Simulation summary

When AgPtAuO2 (P2/m) is calculated with DFT (r2SCAN), the D<sub>calc</sub> is 12.88 g/cm³, the energy above the lowest-energy combination of other phases is 44 meV/atom and the density of states at the Fermi level is 0.26 per eV per atom.
We ran r2SCAN+U on MnTiIrO<sub>6</sub> (Cmm2, #35) and found that its D<sub>calc</sub> is 7.11 g/cm³, its energy above the lowest-energy combination of other phases is 17 meV/atom and its density of states at the Fermi level is 0.19 per eV per atom.
When Ag<sub>3</sub>Ga<sub>2</sub>P<sub>3</sub> (Cmc2<sub>1</sub>, #36) is calculated with r2SCAN+rVV10, the D<sub>calc</sub> is 6.27 g/cm³, the energy above the lowest-energy combination of other phases is 225 meV/atom and the E<sub>coh</sub> per atom is 3.32 eV/atom.
When SiTe3 (Pna21) is calculated with DFT (r2SCAN), the D<sub>calc</sub> is 4.55 g/cm³, the energy above the lowest-energy combination of other phases is 6 meV/atom and the E<sub>coh</sub> per atom is 2.94 eV/atom.
We ran DFT (r2SCAN) on YInW<sub>2</sub>N<sub>6</sub> (I4<sub>1</sub>/a, #88) and found that its D<sub>calc</sub> is 8.34 g/cm³, its energy above the lowest-energy combination of other phases is 110 meV/atom and its E<sub>coh</sub> per atom is 5.78 eV/atom.
When Ti4In3B2 (Pm) is calculated with DFT (r2SCAN), the D<sub>calc</sub> is 6.46 g/cm³, the energy above the lowest-energy combination of other phases is 52 meV/atom and the E<sub>coh</sub> per atom is 4.77 eV/atom.
When TiMo<sub>2</sub>N<sub>4</sub> (Pbcn, #60) is calculated with DFT (r2SCAN), the D<sub>calc</sub> is 6.73 g/cm³, the energy above the lowest-energy combination of other phases is -102 meV/atom and the E<sub>coh</sub> per atom is 6.05 eV/atom.
We ran DFT (r2SCAN) on CsSr<sub>4</sub>YAs<sub>4</sub> (Cm, #8) (non-spin-polarized) and found that its D<sub>calc</sub> is 4.05 g/cm³ and its E<sub>coh</sub> per atom is 3.56 eV/atom.
When Th<sub>5</sub>Pt<sub>4</sub>Cd (P4/m, #83) is calculated with DFT (r2SCAN), the D<sub>calc</sub> is 13.61 g/cm³, the energy above the lowest-energy combination of other phases is 27 meV/atom, the E<sub>coh</sub> per atom is 6.40 eV/atom and the density of states at the Fermi level is 0.81 per eV per atom.
We ran DFT (r2SCAN) on AlTi<sub>3</sub>N<sub>5</sub> (C2/m, #12) and found that its D<sub>calc</sub> is 4.29 g/cm³, its energy above the lowest-energy combination of other phases is 115 meV/atom, its E<sub>coh</sub> per atom is 6.20 eV/atom and its density of states at the Fermi level is 0.10 per eV per atom.
When Ca<sub>2</sub>Nd<sub>2</sub>Cu<sub>3</sub>O<sub>8</sub> (I4/mmm, #139) is calculated with DFT (r2SCAN), the D<sub>calc</sub> is 6.24 g/cm³ and the energy above the lowest-energy combination of other phases is 21 meV/atom.
When ScGaSb<sub>2</sub> (P3m1, #156) is calculated with r2SCAN+rVV10, the D<sub>calc</sub> is 5.39 g/cm³, the energy above the lowest-energy combination of other phases is 242 meV/atom, the E<sub>coh</sub> per atom is 3.64 eV/atom and the density of states at the Fermi level is 0.09 per eV per atom.
We ran DFT (r2SCAN) on LaRuSiO5 (P21/c) (no spin) and found that its D<sub>calc</sub> is 5.81 g/cm³ and its E<sub>coh</sub> per atom is 6.19 eV/atom.
When Hf<sub>2</sub>Mn<sub>3</sub>Al (P6<sub>3</sub>/mmc, #194) is calculated with DFT-PBEsol, the D<sub>calc</sub> is 10.73 g/cm³, the energy above the lowest-energy combination of other phases is -23 meV/atom and the density of states at the Fermi level is 0.71 per eV per atom.
When NiZrSe<sub>5</sub> (Cmcm, #63) is calculated with r2SCAN+rVV10, the D<sub>calc</sub> is 5.81 g/cm³, the energy above the lowest-energy combination of other phases is 149 meV/atom, the E<sub>coh</sub> per atom is 4.20 eV/atom and the density of states at the Fermi level is 0.31 per eV per atom.
We ran DFT (r2SCAN) on Co<sub>3</sub>SnSi (Pnma, #62) and found that its D<sub>calc</sub> is 8.02 g/cm³, its energy above the lowest-energy combination of other phases is 153 meV/atom, its E<sub>coh</sub> per atom is 4.46 eV/atom and its density of states at the Fermi level is 0.32 per eV per atom.
We ran DFT (r2SCAN) on Mg<sub>3</sub>B<sub>2</sub>N<sub>4</sub> (Pnna, #52) and found that its D<sub>calc</sub> is 1.93 g/cm³, its energy above the lowest-energy combination of other phases is 41 meV/atom and its E<sub>coh</sub> per atom is 5.16 eV/atom.
We ran DFT (r2SCAN) on ScBeCCl (P63mc) and found that its D<sub>calc</sub> is 3.13 g/cm³ and its E<sub>coh</sub> per atom is 5.21 eV/atom.
When LiMgZnCoMn<sub>2</sub>O<sub>8</sub> (P4<sub>3</sub>, #78) is calculated with r2SCAN+U, the D<sub>calc</sub> is 4.78 g/cm³ and the energy above the lowest-energy combination of other phases is 25 meV/atom.
When Ca2TaO4 (Pnnm) (no spin) is calculated with DFT (r2SCAN), the D<sub>calc</sub> is 6.10 g/cm³ and the E<sub>coh</sub> per atom is 6.47 eV/atom.
We ran r2SCAN+U on CaPbMn<sub>2</sub>O<sub>6</sub> (Pmc2<sub>1</sub>, #26) and found that its D<sub>calc</sub> is 6.81 g/cm³, its energy above the lowest-energy combination of other phases is 93 meV/atom and its density of states at the Fermi level is 0.20 per eV per atom.
We ran r2SCAN+rVV10 on Bi<sub>2</sub>CdHfS<sub>6</sub> (Pbcn, #60) (non-spin-polarized) and found that its D<sub>calc</sub> is 6.57 g/cm³ and its E<sub>coh</sub> per atom is 4.03 eV/atom.
When HfSn<sub>3</sub> (P2/m, #10) is calculated with DFT (r2SCAN), the D<sub>calc</sub> is 8.38 g/cm³, the energy above the lowest-energy combination of other phases is 52 meV/atom, the E<sub>coh</sub> per atom is 4.18 eV/atom and the density of states at the Fermi level is 0.35 per eV per atom.
When BaIrTe<sub>3</sub> (P2<sub>1</sub>/c, #14) is calculated with DFT (r2SCAN), the D<sub>calc</sub> is 7.06 g/cm³, the energy above the lowest-energy combination of other phases is 65 meV/atom, the E<sub>coh</sub> per atom is 4.19 eV/atom and the density of states at the Fermi level is 0.29 per eV per atom.
When Sr<sub>2</sub>MnCrAsO<sub>3</sub> (P4/nmm, #129) is calculated with DFT (r2SCAN), the D<sub>calc</sub> is 5.36 g/cm³, the energy above the lowest-energy combination of other phases is -29 meV/atom and the E<sub>coh</sub> per atom is 4.95 eV/atom.
When AcCoNi<sub>4</sub> (Cmmm, #65) is calculated with DFT-PBEsol, the D<sub>calc</sub> is 10.08 g/cm³, the energy above the lowest-energy combination of other phases is 44 meV/atom and the density of states at the Fermi level is 1.25 per eV per atom.
We ran DFT (r2SCAN) on FeScAlVN<sub>4</sub> (Cm, #8) and found that its D<sub>calc</sub> is 4.70 g/cm³, its energy above the lowest-energy combination of other phases is 76 meV/atom, its E<sub>coh</sub> per atom is 5.77 eV/atom and its density of states at the Fermi level is 0.17 per eV per atom.
When MgGaAt<sub>5</sub> (C2/m, #12) is calculated with r2SCAN+rVV10, the D<sub>calc</sub> is 6.77 g/cm³ and the energy above the lowest-energy combination of other phases is 12 meV/atom.
We ran DFT (r2SCAN) on NiPd<sub>11</sub>Tl<sub>4</sub>H<sub>3</sub> (P4mm, #99) and found that its D<sub>calc</sub> is 12.73 g/cm³, its energy above the lowest-energy combination of other phases is 36 meV/atom, its E<sub>coh</sub> per atom is 3.66 eV/atom and its density of states at the Fermi level is 0.21 per eV per atom.
We ran DFT (r2SCAN) on NiTi2NbN5 (Cm) and found that its D<sub>calc</sub> is 5.42 g/cm³ and its E<sub>coh</sub> per atom is 6.02 eV/atom.
We ran DFT (r2SCAN) on Ni<sub>2</sub>NbSi (P6<sub>3</sub>/mmc, #194) and found that its D<sub>calc</sub> is 7.74 g/cm³, its energy above the lowest-energy combination of other phases is 92 meV/atom, its E<sub>coh</sub> per atom is 5.64 eV/atom and its density of states at the Fermi level is 0.75 per eV per atom.
When Cs2NiAs2 (P21/c) is calculated with DFT (r2SCAN), the D<sub>calc</sub> is 3.92 g/cm³, the energy above the lowest-energy combination of other phases is 211 meV/atom, the E<sub>coh</sub> per atom is 2.68 eV/atom and the density of states at the Fermi level is 0.49 per eV per atom.